Ag2ZrTe3 in C2/m, (20-1) surface, ending in Te over Te and Zr
functional: r2SCAN+rVV10
azimuthally averaged tensile surface stress: 0.5 N/m

SnNi₅Te₂ in I4/mmm, No. 139
functional: r2SCAN+rVV10
relaxation strain of the exfoliated layer: -0.2 %
interlayer spacing in the crystal: 9.69 Å
d_min (interlayer, atom to atom): 3.86 Å

La3Ni4Ge4 in Immm, (010) surface, ending in La3Ni4Ge4 over La3Ni4Ge4
functional: r2SCAN meta-GGA
perpendicular relaxation of the outermost nickel atoms away from the slab's central plane: -0.28 Å

Ru2PdGa3 in Cmmm, (110) surface, ending in half a plane of Pd over Ga
functional: r2SCAN meta-GGA
surface energy σ: 1.83 J m-2